First-principles data

formula; symmetry; case; theory; remark; result
MgGeSnS3; P3m1; -; r2SCAN meta-GGA; -; "ρ 4.158 g/cm³; average nearest-neighbor distance ⟨dNN⟩ 2.703 angstrom; lattice parameter along the a axis 3.871 angstrom; c 9.595 angstrom; average nearest-neighbor distance at the 6-coordinate Ge site 2.724 angstrom"
Ag2SrCdCl6; R3; -; MACE-MPA-0 (machine-learned potential); -; lowest zone-center optical phonon frequency (negative if imaginary) 34.86 cm-1
NiPdB2; Pmn2_1, No. 31; -; r²SCAN+rVV10; -; formation enthalpy -0.1 eV atom⁻¹
CdYCsI6; P312, No. 149; -; vdW-DF3-opt2; doubtful: it relaxed to a cell whose proportions differ from the given one's by over 8%; formation enthalpy -1.5 eV atom⁻¹
AlInLaGe2; P3m1, No. 156; -; HSE06 hybrid DFT; -; computed band gap 0.0 eV
Mo2Ti3; R-3m, No. 166; -; SevenNet-0 (machine-learned potential); -; lowest zone-center optical phonon frequency (negative if imaginary) 81.73 cm-1
PbCs2Sb2; Ibam, No. 72; -; DFT (PBEsol); -; lowest zone-center optical phonon frequency (negative if imaginary) 30.03 cm-1
Cu2ScMg; Fm-3m, No. 225; (111) in-plane biaxial strain of +1%; DFT (PBEsol); -; "density of states within about 0.2 eV of the Fermi energy 0.689 states/eV per atom; avg. Fermi velocity vF 4.889 10⁵ m/s; elastic strain energy 1.828 meV/atom; average in-plane stress (tensile positive) 1.795 GPa"
TlHBr; Immm, No. 71; -; DFT-LDA; doubtful; directionally averaged hole effective mass (harmonic mean) 0.518 m_0
Cu3Mg5; Cmmm, No. 65; at the lattice parameters of Mg5Au3; r²SCAN+SOC; -; density of states within about 0.2 eV of the Fermi energy 0.295 states/eV per atom
Zr2LuN3; I4/mmm, No. 139; -; DFT (PBEsol); without LO-TO splitting; maximum zone-center phonon frequency (no LO-TO splitting) 506 cm-1
SnCd2SrSi; I4mm, No. 107; -; HSE06 hybrid DFT; -; formation enthalpy -0.3 eV atom⁻¹
Pd2ZnSi2; C2/m, No. 12; -; r2SCAN meta-GGA; -; cell volume per atom 16 Å^3/atom
Co2N (dicobalt nitride); Pnnm, No. 58; (001) in-plane biaxial strain of +0.8%; r2SCAN meta-GGA; -; lowest zone-center optical phonon frequency (negative if imaginary) 114.2 cm-1
Ni2La3; Fmmm, No. 69; -; r2SCAN meta-GGA; -; "density of states within about 0.4 eV of the Fermi energy 1.049 states/eV per atom; highest Gamma-point phonon wavenumber of the calculated cell 121.0 cm-1"
RbCl2; C2/m, No. 12; -; r2SCAN meta-GGA; -; computed band gap 3.0 eV
CdZn4S2Te3; Cm; -; DFT (PBEsol); -; "G_VRH 24.39 GPa; E_Hill 63.96 GPa; Poisson's ratio (Voigt–Reuss–Hill average) 0.311; longitudinal sound speed in the polycrystalline material 4.057 km s⁻¹; transverse acoustic velocity vT in polycrystalline form 2.124 km s⁻¹; Debye temperature from elastic constants 241.2 K"
ZnInTlMgF6; F-43m, No. 216; -; HSE06 hybrid DFT; doubtful; directionally averaged hole effective mass (harmonic mean) 1.243 m_0
Pd6MgSr; P4/mmm, No. 123; -; DFT-LDA; -; cell volume per atom 16 Å^3/atom
InB4N5; I-4m2; -; SevenNet-l3i5 (machine-learned potential); -; bulk modulus B0 227 GPa
ReKCl6; R-3, No. 148; -; DFT (PBEsol); -; computed band gap 0.0 eV
AgCa; Cmcm, No. 63; -; AM05; -; "density of states within about 0.2 eV of the Fermi energy 0.551 states/eV per atom; avg. Fermi velocity vF 5.444 10⁵ m/s"
ordered Hf0.5Zr0.5VSi; I4mm, No. 107; -; SCAN; -; density of states within about 0.2 eV of the Fermi energy 0.504 states/eV per atom
In2PAs; P3m1; +1.2% biaxial strain in the (0001) plane; r2SCAN meta-GGA; -; "lattice parameter along the a axis 4.290 angstrom; c 13.84 angstrom; ρ 5.051 g/cm³; average nearest-neighbor distance ⟨dNN⟩ 2.599 angstrom; minimum distance from P to its nearest neighbors 2.570 angstrom; maximum first-shell bond length around phosphorus 2.603 angstrom"